[an index that was given by hand] BaOs2Si2 [Fddd], gap: HSE06 (remark: with an index that was given by hand): best focus (BF) difference between two pitches on the photomask = 6.7 nm, thickness giving an optical density (OD) of 3 at a wavelength of 193 nm = 54 nm, contrast for dense lines and spaces on the mask = 98.6 %, film n at 193 nm = 2.60, 193 nm k value of the film = 1.91
[Meep, on PBEsol] SnTaS2 [P63/mmc], gap: HSE06: best focus (BF) difference between two pitches on the photomask = 7.1 nm, contrast for dense lines and spaces on the mask = 93.7 %
[Meep, on PBEsol] CaRe4B4 [P42/n], gap: HSE06: best focus (BF) difference between two pitches on the photomask = 6.0 nm, contrast for dense lines and spaces on the mask = 95.4 %
[Meep, on r²SCAN] CrMn4Cu2Al5Si6 [P4mm], gap: HSE06: best focus (BF) difference between two pitches on the photomask = 7.1 nm, contrast for dense lines and spaces on the mask = 91.7 %
[Meep, on r²SCAN+U with the gap of HSE06] MoO3 [R3c], gap: HSE06: best focus (BF) difference between two pitches on the photomask = 9.6 nm, contrast for dense lines and spaces on the mask = 93.8 %
[Meep, on r²SCAN with the gap of HSE06] WO3 [R-3c], gap: HSE06: best focus (BF) difference between two pitches on the photomask = 8.8 nm, contrast for dense lines and spaces on the mask = 94.1 %
[an index that was given by hand] YTh2Sn2S3 [I4/mmm], gap: HSE06 (remark: with an index that was given by hand): best focus (BF) difference between two pitches on the photomask = 5.8 nm, thickness giving an optical density (OD) of 3 at a wavelength of 193 nm = 56 nm, contrast for dense lines and spaces on the mask = 96.7 %, film n at 193 nm = 1.95, 193 nm k value of the film = 1.90
[Meep, on PBEsol] Ir2HfGa [I4/mmm], gap: HSE06: best focus (BF) difference between two pitches on the photomask = 7.0 nm, contrast for dense lines and spaces on the mask = 92.7 %